Computed values

Formula, Space group, System, Method, Remark, Result
TiMoCN, "I-4m2, no. 119", -, DFT-PBEsol, -, density of states within about 0.2 eV of the Fermi level 0.558 states/eV per atom; shear modulus (Hill average) 149.6 GPa; Young's modulus (Hill average) 389.4 GPa; elastic constant C11 678.4 GPa; elastic constant C12 153.2 GPa; elastic constant C13 146.8 GPa
B4P3Sb, P3m1, +0.5% uniaxial strain along [1-100], DFT-PBEsol, -, volume 13.1 Å³ per atom
K2CaMgAs2, "P-4m2, no. 115", -, TPSSh, -, calculated band gap 1.93 eV
RbNaH2Cl4, "I422, no. 97", -, rSCAN, -, volume 22.8 Å³ per atom
Ag2HgPbTe4, I-42m, -, hybrid DFT (HSE06), -, density of states within about 0.2 eV of the Fermi level 0.089 states/eV per atom
RbGaAsH, "P3m1, no. 156", -, DFT-PBEsol, -, electron effective mass 0.08 electron masses
VFeSb, "P6_3/mmc, no. 194", -, DFT-PBEsol, -, formation energy 0.02 eV per atom
CaIr2O6, "P-31m, no. 162", -, MACE-MPA-0 (machine-learned potential), without LO-TO splitting, highest zone-center phonon 560 cm⁻¹
CaAl2TiO6, "R-3, no. 148", -, vdW-DF-C09, doubtful: it includes the strain energy of another functional's geometry, formation energy -3.40 eV per atom
AcGaF6, "R-3m, no. 166", under 4 GPa, hybrid DFT (HSE06), -, volume 12.4 Å³ per atom
HfNbSnS6, "R3, no. 146", -, vdW-DF3-opt1, -, formation energy -1.09 eV per atom
Ga4As2BiP, "I-4, no. 82", biaxially strained by +0.8% in the (110) plane, PET-OMat-S (machine-learned potential), -, lowest optical phonon at the zone centre (negative if imaginary) 61.55 cm⁻¹